Relaxed structures from a DFT study of the aqueous cleavage of the Ga-As bond of Ga(OH)2(H2O)-AsH2 (a cluster model of GaAs) by H3PO4; 6 further explicit waters

They can include metastable forms and fragments. Learned potentials proposed many of the starting structures.

An intermediate (1 As, 1 Ga, 21 H, 13 O and 1 P atoms, singlet), relaxed in B3LYP-D4 in a continuum of water:
37
pbc="F F F"
O -1.16 -1.209 -0.362
Ga 0.663 -0.385 -0.907
O 0.328 -0.569 -2.777
O 1.202 -0.413 1.044
As 1.557 -2.891 -0.973
O 0.295 1.921 1.689
P -0.107 2.508 0.332
O -1.667 2.9 0.384
O 0.634 3.767 -0.046
O 0.012 1.422 -0.769
O -0.231 -1.92 2.737
O 3.009 2.872 -0.968
O -2.85 0.5 0.894
O 2.616 0.271 -1.233
O -1.856 -2.065 -2.829
O -1.425 0.517 3.174
H -1.799 -0.578 0.066
H 0.173 0.307 -3.163
H 0.936 0.489 1.416
H 0.702 -1.075 1.598
H 2.916 -3.168 -1.563
H 1.696 -3.65 0.321
H -1.052 -1.487 -2.986
H -2.235 2.099 0.531
H -1.606 -1.566 -1.174
H -0.873 -2.479 2.273
H -0.742 -1.123 3.017
H 2.167 3.277 -0.617
H 3.683 3.058 -0.297
H -2.534 0.447 1.832
H -3.799 0.307 0.907
H 2.754 1.265 -1.117
H 2.89 0.072 -2.143
H -2.596 -1.601 -3.249
H 0.747 -3.893 -1.755
H -0.783 1.122 2.706
H -1.663 0.952 4.006

The products' complex (1 As, 1 Ga, 21 H, 13 O and 1 P atoms, singlet), relaxed in B3LYP-D4 in a continuum of water:
37
pbc="F F F"
O 0.151 2.077 -2.634
Ga 0.267 0.876 -1.197
O 0.735 -0.594 -2.556
O 0.678 1.69 2.652
As 3.664 -1.691 0.083
O 0.185 -2.81 0.881
P -0.272 -1.267 1.157
O -1.741 -1.257 0.766
O 0.036 -0.92 2.592
O 0.577 -0.42 0.183
O -3.324 0.566 2.01
O -2.809 2.429 0.127
O -0.108 2.34 0.194
O 0.078 -3.073 -1.92
O 2.308 1.292 -0.932
O -1.73 0.355 -1.297
H -1.076 2.541 0.245
H 0.453 -1.531 -2.323
H 0.444 0.723 2.714
H 0.148 2.128 3.335
H 4.979 -2.454 0.186
H 2.909 -2.853 -0.543
H -0.83 -3.294 -2.176
H -3.098 1.845 0.88
H 0.09 2.986 -2.309
H -2.927 0.769 2.87
H -2.738 -0.133 1.617
H -3.46 3.142 0.051
H 0.403 -0.412 -3.449
H 0.18 2.106 1.127
H -2.283 1.124 -1.024
H 3.229 -2.03 1.502
H 0.08 -3.097 -0.938
H 2.832 0.501 -0.672
H 2.727 1.642 -1.735
H 1.119 -2.971 1.104
H -1.874 -0.325 -0.57

The reactants' complex (1 As, 1 Ga, 21 H, 13 O and 1 P atoms, singlet), relaxed in B3LYP-D4 in a continuum of water:
37
pbc="F F F"
O 0.079 1.419 0.888
Ga -0.151 2.007 -0.963
O 1.626 2.259 -1.441
O -0.622 0.293 -1.78
As -1.999 3.544 -1.228
O 0.701 -1.727 -0.873
P 0.539 -2.08 0.593
O 1.944 -2.285 1.285
O -0.054 -3.537 0.771
O -0.305 -1.072 1.36
O -2.963 -1.161 0.973
O -2.597 -3.733 0.137
O 2.453 2.011 1.975
O 3.612 -0.34 0.952
O 2.867 -0.153 -1.654
O -3.218 0.013 -1.459
H -0.072 0.424 1.069
H -2.906 -2.856 0.473
H -1.612 0.12 -1.704
H -0.126 -0.521 -1.422
H -1.216 4.705 -0.62
H -1.579 3.905 -2.651
H 2.124 -0.767 -1.454
H 2.596 -1.504 1.186
H 3.26 0.479 1.365
H -3.449 -0.911 1.773
H -1.996 -1.076 1.19
H -1.027 -3.641 0.518
H -3.06 -4.394 0.674
H 2.861 2.812 1.607
H 2.451 2.143 2.937
H 3.463 -0.21 -0.022
H -3.497 0.938 -1.361
H 2.443 0.743 -1.646
H 1.709 2.848 -2.206
H -3.234 -0.359 -0.541
H 0.953 1.665 1.299

The reactants' complex (1 As, 1 Ga, 21 H, 13 O and 1 P atoms, singlet), relaxed in B3LYP-D4 in a continuum of water:
37
pbc="F F F"
O 0.247 1.561 1.299
Ga -0.537 2.068 -0.334
O 1.438 2.483 -1.1
O -0.543 0.411 -1.393
As -1.397 4.189 -1.155
O 1.248 -1.247 -0.486
P 0.922 -1.936 0.831
O 2.265 -2.187 1.649
O 0.2 -3.245 0.737
O 0.059 -0.937 1.727
O -2.646 -0.942 1.46
O -2.417 1.567 0.574
O -1.228 -3.567 -1.544
O 3.67 0.033 2.016
O 3.176 0.543 -0.628
O -2.611 -1.207 -1.327
H 0.185 0.077 1.546
H -2.553 0.652 0.948
H -1.392 -0.138 -1.384
H 0.175 -0.23 -1.076
H -0.753 4.019 -2.528
H -2.721 3.581 -1.612
H 2.515 -0.209 -0.631
H 2.798 -1.354 1.835
H 3.599 0.357 1.085
H -3.157 -1.16 2.254
H -1.695 -1.088 1.68
H 1.429 2.72 -2.04
H -3.155 1.723 -0.036
H 3.179 0.679 2.548
H -0.703 -3.503 -0.703
H -1.775 -4.361 -1.443
H -2.167 -2.08 -1.472
H 3.846 0.326 -1.295
H 2.137 1.776 -0.988
H -2.812 -1.205 -0.368
H 1.175 1.831 1.355
